Task: estimate the PET-OMat-S (machine-learned potential) result for Pd2Ni2SiGe3 (Pm, #6) (-3% equibiaxial strain in (001)).
Answer: mean atomic volume 14.5 A^3/atom

Q: What does MACE-MPA-0 (machine-learned potential) give for SrFeCdBi (I4/mmm, #139)?
A: The mean atomic volume is 27.1 A^3/atom.

Task: estimate the DFT-PBEsol result for InBPSb (Pmm2, #25).
Answer: lowest zone-center optical phonon frequency (negative if imaginary) 55.28 1/cm

Task: estimate the AM05 result for Cd5S2SeTe2 (I-4m2, #119) (uniaxially strained by +2.4% along [001], zero transverse strain).
Answer: energy difference ΔE with respect to the unstrained lattice 3.062 meV/atom and σ_uniaxial (tensile > 0) 1.353 GPa

Task: estimate the DFT-r2SCAN result for Sr2ZrNbO6 (P4/mmm, #123) (at 12 GPa).
Answer: mean density of states in a window of roughly ±0.2 eV centred on EF 0.200 states/eV per atom

Task: estimate the DFT (LDA) result for BaSrO20 (P422, #89).
Answer: mean density of states in a window of roughly ±0.4 eV centred on EF 0.584 states/eV per atom

Q: What does DFT-r2SCAN give for CoWP (Pnma) (at 12 GPa)?
A: The calculated band gap is 0.00 eV.

Task: estimate the GFN1-xTB (tight binding) result for SnSi3 (R-3m) (on the lattice of GeSi3).
Answer: lowest zone-center optical phonon frequency (negative if imaginary) -65.85 1/cm

Task: estimate the DFT-PBEsol result for Heusler TiFe2Sn (Fm-3m, #225) (-2.4% equibiaxial strain in (001)) (remark: without LO-TO splitting).
Answer: highest Γ-point phonon frequency 293 1/cm

Q: What does DFT (LDA) give for InGaAl2P4 (Pm, #6) (strained +6.75% in shear between [001] and [100])?
A: The energy difference ΔE with respect to the unstrained lattice is 10.60 meV/atom and the τ_shear is 2.374 GPa.

Task: estimate the DFT-PBEsol result for CoPd2Au2Cu (Pm, #6) (+1% equibiaxial strain in (001)).
Answer: magnetization M 0.38 Bohr magnetons per atom

Q: What does DFT-r2SCAN give for B2 RuHf (Pm-3m) (remark: without LO-TO splitting)?
A: The highest Γ-point phonon frequency is 170 1/cm.

Q: What does PET-OMat-S (machine-learned potential) give for MnZn5O6 (P3m1)?
A: The elastic stiffness constant C44 is 34.17 GPa, the ν_VRH is 0.355, the polycrystalline longitudinal sound velocity is 5.808 km/s, the polycrystalline shear wave velocity is 2.752 km/s and the Debye temperature from elastic constants is 394.9 K.

Task: estimate the DFT-PBEsol result for HgZnSSe (R3m).
Answer: theoretical density 6.585 g/cm^3, mean nearest-neighbor separation 2.402 Å, length of lattice vector a 4.066 Å, unit-cell parameter c 19.92 Å and mean Hg-site bond distance (CN = 4) 2.554 Å

Q: What does DFT-r2SCAN give for CdS (P3m1, #156) (+3% equibiaxial strain in (0001))?
A: The calculated band gap is 1.34 eV.
Experiment gives unstrained CdS (wurtzite, P63mc) a band gap of 2.45 eV (direct).

Q: What does DFT-PBEsol give for SiGe5N8 (Pm) (-0.75% biaxial strain in the (001) plane)?
A: The calculated lowest direct band-gap energy E_dir is 2.575 eV.

Task: estimate the DFT-PBEsol result for FeNiB2 (Amm2, #38) (-0.5% equibiaxial strain in (001)).
Answer: length of lattice vector a 2.975 Å, b 2.841 Å, unit-cell parameter c 7.300 Å, theoretical density 7.328 g/cm^3, mean nearest-neighbor separation 1.953 Å and minimum distance from Fe to its nearest neighbors 2.097 Å

Q: What does SevenNet-l3i5 (machine-learned potential) give for YNbO4 (P2/c, #13) (-2% equibiaxial strain in (010))?
A: The energy difference ΔE with respect to the unstrained lattice is 9.500 meV/atom and the average of the two in-plane principal stresses (tension taken as positive) is -6.112 GPa.

Task: estimate the GFN1-xTB (tight binding) result for zinc-blende AlP (F-43m, #216) (+1.2% equibiaxial strain in (110)).
Answer: lowest zone-center optical phonon frequency (negative if imaginary) 352.2 1/cm

Q: What does PET-MAD-S 1.6 (machine-learned potential) give for Hg2SSe (P3m1, #156)?
A: The lowest zone-center optical phonon frequency (negative if imaginary) is 21.22 1/cm.

Q: What does DFT-PBE give for Ga5AlAs6 (P3m1, #156)?
A: The length of lattice vector a is 4.076 Å, the unit-cell parameter c is 19.94 Å, the theoretical density is 4.776 g/cm^3, the mean nearest-neighbor separation is 2.493 Å, the minimum distance from Al to its nearest neighbors is 2.483 Å and the d_max from Al to its first coordination shell is 2.488 Å.

Q: What does MACE-MPA-0 (machine-learned potential) give for YInN2 (R-3m, #166)?
A: The GH is 71.46 GPa, the VRH-averaged elastic modulus E is 183.0 GPa, the elastic stiffness constant C11 is 271.0 GPa, the elastic stiffness constant C12 is 99.22 GPa, the elastic stiffness constant C13 is 70.69 GPa and the elastic stiffness constant C33 is 235.2 GPa.

Q: What does PW91 give for a 2D sheet of GaTe (+3% in-plane uniaxial strain perpendicular to the shortest lattice vector)?
A: The calculated band gap is 1.38 eV.

Q: What does revTPSS give for Na2Al2SiGe (P4mm, #99)?
A: The mean density of states in a window of roughly ±0.2 eV centred on EF is 0.156 states/eV per atom.